Computed values

180° wall with an (100) wall plane in the polar o-phase (Pca2_1) of ZrO₂, with the tetragonal pattern kept and the polar layers in register / HSE06 on r²SCAN+rVV10 geometries (remark: not checked against measurements) / calculated band gap (of a single domain, on the supercell's k-mesh) 5.52 eV / calculated band gap (with the walls, on the supercell's k-mesh) 5.48 eV / valence band edge relative to a single domain's 0.02 eV / conduction band edge relative to a single domain's -0.03 eV